| Compound | Space group | Method | Remark | Energy of mixing from ZrTiF6 and ZrTiCl6 in the Fm-3m structure [meV/atom] |
|---|---|---|---|---|
| ZrTiCl5F | I4mm | DFT (PBEsol) | not the ground state; doubtful: the cell and its end members may not have kept one structure | 26.87 |
| ordered Zr$_{0.5}$Ti$_{0.5}$Cl$_2$F | No. 139 | DFT-LDA | doubtful: it includes the strain energy of another functional's geometry | -9.829 |